{"compound": "Sm₂BiO₂", "space_group": "I4/mmm", "system": "(001) surface, terminated by a half-occupied layer of Bi over Sm", "method": "r²SCAN", "vacuum work function [eV]": 5.34}
{"compound": "ScCoP", "space_group": "Pnma", "system": "(101) surface, ending in ScP over Sc", "method": "r²SCAN", "vacuum work function [eV]": 3.04}
{"compound": "YSc2Mg6", "space_group": "P6/mmm", "system": "(0001) surface, ending in half a plane of YSc2 over 6 Mg", "method": "r²SCAN", "vacuum work function [eV]": 2.97}
{"compound": "Cu3MgFe2O8", "space_group": "R-3m", "system": "(01-12) surface, ending in Fe over CuMgO4", "method": "r²SCAN", "vacuum work function [eV]": 4.89}
{"compound": "Zr₃Pd₂PtIn₃", "space_group": "P-62m", "system": "(11-20) surface, terminated by a half-occupied layer of In over Pd₂Pt", "method": "r²SCAN", "vacuum work function [eV]": 4.38}
{"compound": "SrIrPtSn₂", "space_group": "P4/nmm", "system": "(001) surface, terminated by a half-occupied layer of Sr over Sn", "method": "r²SCAN", "vacuum work function [eV]": 2.53}
{"compound": "Sr₃MgRh₃", "space_group": "Cmcm", "system": "(001) surface, terminated by SrRh over Sr", "method": "r²SCAN", "vacuum work function [eV]": 2.70}
{"compound": "L10 MnGa", "space_group": "P4/mmm", "system": "(001) surface, terminated by Ga over Mn", "method": "r²SCAN", "vacuum work function [eV]": 4.72}
{"compound": "full-Heusler Co₂HfGa", "system": "(111) surface, terminated by Co over Ga", "method": "r²SCAN", "vacuum work function [eV]": 3.66}
{"compound": "La₄RuAu₃", "space_group": "Pm", "system": "(001) surface, terminated by La over Au", "method": "r²SCAN", "vacuum work function [eV]": 2.22}
{"compound": "Ca₂Pt₂Cd", "space_group": "Immm", "system": "(101) surface, terminated by Cd over Ca", "method": "r²SCAN", "vacuum work function [eV]": 3.52}
{"compound": "Nb₄Co₄Si₇", "space_group": "I4/mmm", "system": "(101) surface, terminated by Si (out of Co₂Si) over NbSi₂ (out of NbSi₃) and 2 Co", "method": "r²SCAN", "vacuum work function [eV]": 4.38}
{"compound": "Ti₂MnFe", "space_group": "Fm-3m", "system": "(110) surface, terminated by Ti₂MnFe over Ti₂MnFe", "method": "r²SCAN", "vacuum work function [eV]": 4.43}
{"compound": "Cu₃VTe₃S", "space_group": "R3m", "system": "(02-21) surface, terminated by Cu over 2 Cu", "method": "r²SCAN", "vacuum work function [eV]": 5.53}
{"compound": "NiSi₆₄", "space_group": "P-43m", "system": "(111) surface, terminated by 16 Si over 16 Si, 16 Si, 16 Si and Ni", "method": "r²SCAN", "vacuum work function [eV]": 4.93}
{"compound": "Zr2Co", "space_group": "I4/mcm", "system": "(101) surface, ending in Zr over Co", "method": "r²SCAN", "vacuum work function [eV]": 3.68}
{"compound": "PuNi3-type YIr₃", "system": "(01-12) surface, terminated by 3 Ir over Y", "method": "r²SCAN", "vacuum work function [eV]": 4.37}
{"compound": "BaPd₃Cu₂", "space_group": "P6/mmm", "system": "(10-11) surface, terminated by BaPd₂ over Cu", "method": "r²SCAN", "vacuum work function [eV]": 3.21}
{"compound": "BaIrZnGa₂", "space_group": "P4/mmm", "system": "(001) surface, terminated by IrGa₂ over BaZn", "method": "r²SCAN", "vacuum work function [eV]": 4.67}
{"compound": "NiPt₃Si₄", "space_group": "P2₁/m", "system": "(100) surface, terminated by 2 Si over 4 Pt", "method": "r²SCAN", "vacuum work function [eV]": 5.04}
{"compound": "LaCu", "space_group": "Pnma", "system": "(001) surface, ending in LaCu over LaCu", "method": "r²SCAN", "vacuum work function [eV]": 2.71}
{"compound": "TiV₁₅O₂₄", "space_group": "P1", "system": "(010) surface, terminated by 2 O over 2 V, 2 O and TiV", "method": "r²SCAN", "vacuum work function [eV]": 4.01}
{"compound": "La4Pd3Ga", "space_group": "Pmm2", "system": "(010) surface, ending in La2Pd2 over La2PdGa", "method": "r²SCAN", "vacuum work function [eV]": 2.93}
{"compound": "Sc₆CoSb₂", "space_group": "P-62m", "system": "(0001) surface, terminated by Sc₃Co over Sc₃Sb₂", "method": "r²SCAN", "vacuum work function [eV]": 2.99}